With r2SCAN+rVV10 with HSE06 band edges, we obtain for the cubic HfW2(100)/cubic BN(110) interface (remark: this method failed a lab check: a barrier's change between two metals on one substrate) an n-type SBH of 3.12 eV and a p-type SBH of 2.67 eV.
Calculations on the rhombohedral TeO3(01-12)/cubic HfO2(110) interface with r2SCAN+rVV10 with HSE06 band edges yield a valence band step from the substrate to the film of -1.74 eV and a conduction band step from the substrate to the film of -4.03 eV.
With r²SCAN, we obtain for intermetallic Er2MgGa2 (P4/mbm) (remark: 4f levels left out) a calculated E_gap of 0.00 eV.
With HSE06+SOC, we obtain for the AlAsP (6.25% P)/AlGaAs (18.75% Al) heterojunction grown on GaAs0.75P0.25(001) a conduction band step from the first layer to the second layer of 0.210 eV, a valence band step from the second layer to the first layer of -0.519 eV, a calculated band gap of the first layer of 1.90 eV and a calculated band gap of the second layer of 1.59 eV.
With r2SCAN+rVV10, we obtain for a hexagonal K3As(0001)/cubic BaSnO3(100) stack a work per unit area to separate the interface into two free surfaces of 1.43 J/m2, a minimum interfacial distance of 2.55 Å and an interface dipole Δ of -2.31 eV.
With r2SCAN+rVV10 with HSE06 band edges, we obtain for the cubic Si(111)/cubic RuSi(100) interface, coincidence cell 2 a valence band step from the substrate to the film of -0.578 eV and a conduction band step from the substrate to the film of -0.159 eV.
Calculations on the TaN(10-10) [P-6m2]/cubic In2O3(110) interface with r2SCAN+rVV10 with HSE06 band edges (remark: this method failed a lab check: a barrier's change between two metals on one substrate) yield an n-type SBH of -0.492 eV and a p-type SBH of 3.10 eV.
Calculations on I41md TaP(101) on Pnma YScO3(001) with r2SCAN+rVV10 yield a minimum interfacial distance of 2.01 Å and an interface dipole Δ of 1.41 eV.
With r2SCAN+rVV10, we obtain for I-42m Cu2WS4(001) on P-4m2 AlInAs2(001) [zincblende (100)] a work per unit area to separate the interface into two free surfaces of 0.305 J/m2, a minimum interfacial distance of 2.94 Å and an interface dipole Δ of -0.184 eV.
With r2SCAN+rVV10, we obtain for R-3m Ti8C5(0001) on P63/mmc Ti2AlC(0001) a work per unit area to separate the interface into two free surfaces of 5.79 J/m2, a minimum interfacial distance of 2.14 Å and a work function of the film minus that of the substrate of 0.139 eV.
Calculations on the orthorhombic Si2CN4(100)/orthorhombic RuGa2(111) interface with r2SCAN+rVV10 with HSE06 band edges yield a valence band step from the substrate to the film of -2.28 eV and a conduction band step from the substrate to the film of 2.90 eV.
Calculations on GaN covered by amorphous Si0.6Ga0.4O1.8 with dielectric-dependent PBE0 (remark: a learned potential made the glass) yield a calculated insulator band gap of 7.31 eV.
With r2SCAN+rVV10, we obtain for Fm-3m Pt(111) on P2/c InTaO4(110) a minimum interfacial distance of 2.05 Å and an interface dipole Δ of 0.549 eV.
With r2SCAN with hybrid band edges, we obtain for GaN covered by amorphous La0.8Si0.2O1.37N0.15 (remark: a learned potential made the glass) a valence-band offset ΔE_v (barrier for holes from the semiconductor into the insulator) of -0.438 eV.
Calculations on P3121 Se(10-10) on F-43m AlSb(111)B with r2SCAN+rVV10 with HSE06 band edges yield a valence band step from the substrate to the film of 0.0545 eV and a conduction band step from the substrate to the film of 0.0753 eV.
Calculations on Pm-3m SmRh(110) on Fm-3m CaO(100), fit 2 with r2SCAN+rVV10 yield a minimum interfacial distance of 2.50 Å and an interface dipole Δ of 1.97 eV.